DFT results

At the optB88-vdW//r2SCAN+rVV10 level, the reaction O-H* + HfCp(NMe2)3 → O-Hf(C5H5)(NMe2)2* + HNMe2 (HfCp(NMe2)3 = (cyclopentadienyl)tris(dimethylamido)hafnium) at a full inhibitor layer of methanethiol (bound by MeSH + OH* → CH3S* + H2O; 3.3 per nm²), less one molecule per cell, on a-HfO2 with a surface OH coverage of 6.7 per nm² (1.19 nm² cell) (remark: not checked against measurements; one patch of a glass that a learned potential made) shows a transition-state energy relative to the separated reactants of -1.08 eV, an activation barrier relative to the adsorbed state of 0.37 eV, an E_TS(inhibited) − E_TS(uninhibited), each at its best site of 0.65 eV and a reaction energy between isolated reactants and isolated products of -1.17 eV.
According to RPBE-D3//r2SCAN+rVV10, adsorbed SiHCl3 on unpassivated Ge(100) with a p(2×2) buckled-dimer reconstruction (coverage 0.78 per nm², reacted: split into SiHCl2 (on Ge) and Cl (on Ge), 1 Si-Cl bond opened) (remark: the same calculation in r2SCAN+rVV10 missed its lab check; other products may be lower) has a reactive chemisorption energy, gas-phase reference (negative = exothermic) of -1.35 eV.